First-principles data

O-adsorbed Rh(111) (θ = 5.4 O/nm², initially adsorbate-free surface), 0.75 nm² cell by r2SCAN+rVV10 (remark: from a provisional projection; r2SCAN+rVV10's magnetism here may be an artefact) => average ICOHP between an added O atom in an fcc hollow and its 3 bonded Rh neighbors -3.33 eV, average O-Rh bond order (ICOBI) for added O at an fcc hollow site bonded to 3 Rh 0.47